Calculated properties

Mg3PbCs4I12 (10-11) (R-3m, #166) / r2SCAN (remark: perhaps lowered by a distortion) / specific surface energy 0.1 J/m^2